Simulation summary

## initially unpassivated ZrN(100) with sulfur adsorbed to an areal density of 14.3 atoms/nm², reaction 1/2 S2(g) → S(surface), 0.84 nm² cell
rev-vdW-DF2//r2SCAN+rVV10 results
remark: not checked against measurements; a rebuilt layer, which a real surface needn't reach; its electronic state is in doubt; the slab may be too thin
average ΔE of reaction over the coverage range from zero to the present coverage: -1.50 eV
mean reaction energy between 9.5 nm⁻² and this coverage: -0.38 eV